Calculated properties

Q: What does r²SCAN+U+rVV10 give for the (010) surface of C2H7FeO8P [P21/c] (top layer H, then O)?
A: The m_loc of the uppermost Fe sites is 3.44 Bohr magnetons.

Task: estimate the r²SCAN+rVV10 with HSE06 band edges result for a Zn vacancy defect (Vac_{Zn}) in CdZnSe2 [Cm] (2a position with (x, y, z) = (0.49, 0, 0.48)) (remark: further charges may be stable).
Answer: unpaired-electron count n_unp at a net charge of +2 0.00, unpaired-electron count n_unp at a net charge of 0 0.00, unpaired-electron count n_unp at a net charge of -1 1 and unpaired-electron count n_unp at a net charge of -2 0.00

Task: estimate the r²SCAN with HSE06 band edges result for interstitial H in GeSi3 [P-4m2].
Answer: zero-phonon line energy E_ZPL for capture of an electron by the defect with charge 0 0.67 eV and structural relaxation energy after a defect of charge 0 captures an electron 1.15 eV

Q: What does DFT-r2SCAN give for the (111) surface of C15 YIr2 [Fd-3m] (ending in Ir over Y)?
A: The work function φ is 3.42 eV.

Q: What does DFT-r2SCAN give for the (111) surface of Hf3InB [Pm-3m] (top layer B, then Hf3In)?
A: The work function φ is 5.20 eV.

Task: estimate the r²SCAN with HSE06 band edges result for a La vacancy defect (Vac_{La}) in LaSeF [P63/mmc].
Answer: ε(+2/+1) − Ev 0.10 eV, Ec − ε(+2/+1) 2.53 eV, ε(+1/-3) − Ev 0.98 eV and Ec − ε(+1/-3) 1.65 eV

Q: What does DFT-HSE06 give for PbMgGe2Cl8 [P-1]?
A: The calculated band gap of the monolayer is 4.49 eV.

Q: What does DFT-HSE06 give for the (001) surface of Ag2CdSiSe3S [Cm] (top layer half a plane of Ag, then Se, from the bulk band edges)?
A: The ionization potential (IP) is 5.53 eV.

Task: estimate the DFT-r2SCAN result for the complex formed by N substituting for C and Be substituting for Si (N_{C}–Be_{Si}) in 4H-SiC.
Answer: ε(0/-1) − Ev 0.21 eV

Q: What does PBE0 give for the complex formed by Ti substituting for Hf and B substituting for Si (Ti_{Hf}–B_{Si}) in HfSiO4 [I41/amd] (remark: the host may rearrange around B_Si–Ti_Hf(+2))?
A: The E_bind (positive = bound) for B_{Si}^+1 + Ti_{Hf}^+1 → (B_{Si}-Ti_{Hf})^+2 is 0.38 eV.

Q: What does r²SCAN with HSE06 band edges give for Eu substituting for Ba (Eu_{Ba}) in mazorite (Ba3(PO4)2) (3a position with (x, y, z) = (0, 0, 0))?
A: The zero-phonon line energy E_ZPL for capture of an electron by the defect with charge +1 is 4.49 eV, the structural relaxation energy after a defect of charge +1 captures an electron is 1.04 eV, the average vibrational quantum for electron capture by a centre of charge +1 is 59 meV, the lower bound on the Huang–Rhys factor S for electron capture in charge state +1 is 17.4, the classical energy barrier to non-radiative electron capture by the defect in charge state +1 is 2.87 eV and the free-to-bound emission peak (radiative electron capture, initial q = +1) is 3.45 eV.

Task: estimate the DD-RSH-CAM result for an O vacancy defect (Vac_{O}) in stibioclaudetite (SbAsO3) [P21/c] (atomic position 4e: 0.14, 0.21, 0.57) (remark: further charges may be stable).
Answer: ε(+2/0) − Ev 2.21 eV, Ec − ε(+2/0) 3.18 eV, ε(0/-2) − Ev 4.44 eV and Ec − ε(0/-2) 0.94 eV